DFT results

We ran r2SCAN+rVV10 on single Re atom on S-deficient freestanding monolayer 1H-WS2, two neighbouring S atoms removed from the top surface (adsorption site on approach from below) and found that its QTAIM charge of Re is 0.73 e, its m_Hirshfeld(Re) is 0.07 μ_B, its total spin moment M_tot is 1 μ_B, its shortest rhenium–tungsten distance is 2.21 Å and its shortest rhenium–sulfur distance is 2.25 Å.